DFT results

We ran HSE06 on tetragonal AgHg2GaTe4 (I-42m) (-1.2% biaxial strain in the (001) plane) and found that its calculated smallest valence-to-conduction band gap at the same k-point is 0.560 eV, its energy difference ΔE with respect to the unstrained lattice is 1.424 meV/atom and its avg. in-plane stress (+ = tension) is -0.562 GPa.
When rhombohedral La2RuCu3 (R-3m) is calculated with r²SCAN, the ΔH_f is -0.16 eV/atom.
When tetragonal Sr2Sc2O5 (P4/mmm) is calculated with HSE06, the lowest zone-centre optic mode frequency (negative when imaginary) is -44.10 cm⁻¹.
When orthorhombic BaYAgSTe2 (Cmcm) is calculated with r²SCAN, the hole effective mass (harmonic mean over directions) is 0.373 m0, the arithmetic mean of the Voigt and Reuss shear moduli is 26.42 GPa, the modulus of elasticity (Hill average) is 66.18 GPa, the maximum phonon frequency at Γ (simulation cell) is 231.5 cm⁻¹, the ν_VRH is 0.253 and the longitudinal acoustic velocity (polycrystalline average) is 3.707 km/s.
When orthorhombic ordered Ti0.25Hf0.75B (Pmm2) is calculated with PBEsol, the calculated band-gap energy is 0.00 eV.
When tetragonal Ba2ZnAl7 (P-4m2) is calculated with PBEsol, the calculated band-gap energy is 0.00 eV.
We ran PBEsol on CsRbTlInTe2 (Pm) and found that its calculated band-gap energy is 1.10 eV.
When trigonal NaLiZrF6 (P312) is calculated with vdW-DF3-opt2, the bulk modulus B_0 is 53 GPa.